{"compound": "Ba2 Fe1 N3 Sr1", "space_group": "R-3, rhombohedral", "method": "r2SCAN meta-GGA", "formation energy [eV/atom]": -0.75}
{"compound": "B2O3-II", "method": "G₀W₀@r2SCAN", "least direct gap by G0W0 from r2SCAN [eV]": 12.36, "excess of the least direct gap over the band gap by G0W0 from r2SCAN [eV]": 0.27}
{"compound": "Al1 Ga3 O6", "space_group": "C2/m, monoclinic", "method": "r2SCAN meta-GGA", "formation energy [eV/atom]": -2.39}
{"compound": "Li15 Pd1 Te8", "space_group": "F-43m, cubic", "method": "r2SCAN meta-GGA", "density [g/cm³]": 3.75, "energy above competing phases [meV/atom]": 54, "cohesive energy [eV/atom]": 3.00, "states at Fermi level [per eV per atom]": 0.26}
{"compound": "As4 Cu1 Ge2 In1", "space_group": "I-4, tetragonal", "method": "r2SCAN meta-GGA", "net magnetic moment [μB/atom]": 0.00}
{"compound": "Fe1 Ge1 Sc1", "space_group": "P-62m, hexagonal", "method": "r2SCAN meta-GGA", "density [g/cm³]": 5.87, "energy above competing phases [meV/atom]": 23, "cohesive energy [eV/atom]": 4.76, "states at Fermi level [per eV per atom]": 0.24}
{"compound": "C1 N2 Si1", "space_group": "Pmn2_1, orthorhombic", "system": "(101) surface", "method": "r2SCAN meta-GGA", "surface energy [J/m2]": 0.75}
{"compound": "Ga1 In1 N4 Zn3", "space_group": "P-43m, cubic", "method": "r2SCAN meta-GGA", "calculated band gap [eV]": 0.00}
{"compound": "Sc3TiO2N2", "space_group": "P4/mmm", "system": "no spin", "method": "r2SCAN meta-GGA", "formation energy [eV/atom]": -2.61}
{"compound": "Ga1 Hg1 Te2", "space_group": "R-3m, rhombohedral", "method": "r2SCAN meta-GGA", "net magnetic moment [μB/atom]": 0.00}
{"compound": "Al3 Ge2 Sr1", "space_group": "P-3m1, trigonal", "method": "r2SCAN meta-GGA", "formation energy [eV/atom]": -0.23}
{"compound": "Ir1 O4 Y1", "space_group": "Pca2_1, orthorhombic", "method": "r2SCAN meta-GGA", "calculated band gap [eV]": 0.39}
{"compound": "Pd2SnBi2", "space_group": "Cmcm", "method": "r2SCAN+rVV10", "formation energy [eV/atom]": -0.28}
{"compound": "Bi2CoTe5", "space_group": "P-3m1", "method": "r2SCAN+rVV10", "formation energy [eV/atom]": -0.13}
{"compound": "GeWTe3", "space_group": "C2/m", "method": "r2SCAN+rVV10", "net magnetic moment [μB/atom]": 0.00}
{"compound": "Al1 Cd4 P1 Te4", "space_group": "P2_1, monoclinic", "method": "r2SCAN+rVV10", "density [g/cm³]": 5.35, "energy above competing phases [meV/atom]": 45, "cohesive energy [eV/atom]": 2.78}